Computed values

| Crystal | Case | Functional | Zero-point energy term ΔZPE in the reaction barrier from the adsorbed state [eV] | ZPE correction to E$_{TS}$ (referenced to the separated reactants) [eV] | Zero-point contribution to the adsorption energy of the reactant [eV] | Zero-point energy difference, product minus isolated reactants [eV] |
|---|---|---|---|---|---|---|
| Si(100)(2×1) with two F atoms per dimer (one on each Si) | etch step (*O)2(*SiF)SiF + HF(g) → (*O)2SiF2 + *SiHF (HF breaking the Si-Si dimer bond; O inserted in two of its back bonds), supercell cross-section 1.18 nm² | r2SCAN+rVV10 | -0.12 | -0.06 | 0.07 | 0.05 |